According to PBEsol, PtTe(10-11) (R-3m) (10.1 Å thick film) has a mean distance to the nearest neighbour of 2.567 Å, a distance between the film's outermost nuclei of 10.60 Å and a shortest distance between two atoms of 2.558 Å.
At the PBEsol level, the (10-10) surface of MgAg (R-3m) (3.5 Å film) shows a mean distance to the nearest neighbour of 2.777 Å, a distance between the film's outermost nuclei of 2.533 Å and a shortest distance between two atoms of 2.755 Å.
According to PBE+D3(BJ), a 2D sheet of In2SbBi (P4mm) (layer count 1) has a mean distance to the nearest neighbour of 3.035 Å, a height between the outermost atoms of 13.60 Å and a lattice constant a of 4.792 Å.
At the LDA level, MgSnSTe(11-20) (R3m) (6.1 Å thick film) shows a mean distance to the nearest neighbour of 2.609 Å, a distance between the film's outermost nuclei of 5.041 Å and a shortest distance between two atoms of 2.465 Å.
At the PBE+D3(BJ) level, a 2D sheet of Sn2S3Se (Pmc2_1) (layer count 2) shows a mean distance to the nearest neighbour of 2.604 Å, a height between the outermost atoms of 9.056 Å and a mean spacing of the layers of 5.944 Å.
According to PBE, CeFeSi(100) (P4/nmm) (4.0 Å thick film) has a mean distance to the nearest neighbour of 2.188 Å, a distance between the film's outermost nuclei of 2.202 Å and a shortest distance between two atoms of 2.144 Å.
At the LDA level, the (110) surface of ZnTe (zinc telluride) (4.2 Å thick film) shows a mean distance to the nearest neighbour of 2.517 Å, a distance between the film's outermost nuclei of 2.570 Å and a shortest distance between two atoms of 2.517 Å.
At the PBE level, the (010) surface of orthorhombic PtSi (Pnma) (5.5 Å film) shows a mean distance to the nearest neighbour of 2.397 Å, a distance between the film's outermost nuclei of 3.513 Å and a shortest distance between two atoms of 2.383 Å.
According to r²SCAN, Zr2N(001) (P4_2/mnm) (6.6 Å thick film) has a mean distance to the nearest neighbour of 2.142 Å, a distance between the film's outermost nuclei of 4.740 Å and a shortest distance between two atoms of 2.043 Å.
At the PBE level, TiSnTe4(110) (Imma) (11.4 Å thick film) shows a mean distance to the nearest neighbour of 2.747 Å, a distance between the film's outermost nuclei of 11.45 Å and a shortest distance between two atoms of 2.635 Å.
At the r2SCAN+D3(BJ) level, a sheet of Ga4TeSe3 (P2/m) (2 layers) shows a mean distance to the nearest neighbour of 2.467 Å, a height between the outermost atoms of 13.13 Å and a mean spacing of the layers of 8.377 Å.
At the LDA level, the (11-20) surface of NaNbO3 (R3c) (8.1 Å film) shows a mean distance to the nearest neighbour of 1.932 Å, a distance between the film's outermost nuclei of 8.817 Å and a shortest distance between two atoms of 1.728 Å.
According to PBE, the (110) surface of CuSnAs2 (I-42d) (4.1 Å film) has a mean distance to the nearest neighbour of 2.410 Å, a distance between the film's outermost nuclei of 2.731 Å and a shortest distance between two atoms of 2.329 Å.
According to PBEsol, the (110) surface of Nb3MoCo2 (Fmm2) (4.2 Å film) has a mean distance to the nearest neighbour of 2.456 Å, a distance between the film's outermost nuclei of 2.918 Å and a shortest distance between two atoms of 2.411 Å.
At the PBE level, hcp titanium(11-20) (7.3 Å thick film) shows a mean distance to the nearest neighbour of 2.750 Å, a distance between the film's outermost nuclei of 5.638 Å and a shortest distance between two atoms of 2.732 Å.
According to PBE, Hf2ZrMoC4(010) (C2/m) (8.1 Å thick film) has a mean distance to the nearest neighbour of 2.151 Å, a distance between the film's outermost nuclei of 6.546 Å and a shortest distance between two atoms of 2.022 Å.